Calculated properties

Calculations on Lu(SeO3)Cl [Pnma] with r2SCAN yield an average vibrational frequency of the lutetium atoms of 128 cm^-1, an average vibrational frequency of the selenium atoms of 260 cm^-1, an average vibrational frequency of the chlorine atoms of 149 cm^-1 and an average vibrational frequency of the oxygen atoms of 437 cm^-1.
With r2SCAN + SOC, we obtain for hole transport in MgHfWO6 [P42nm] a largest ratio of power factor to scattering time at 300 K of 6.0 ×10¹⁰ W/(m K² s), a largest ratio of power factor to scattering time at 600 K of 15 ×10¹⁰ W/(m K² s) and a largest ratio of power factor to scattering time at 900 K of 24 ×10¹⁰ W/(m K² s).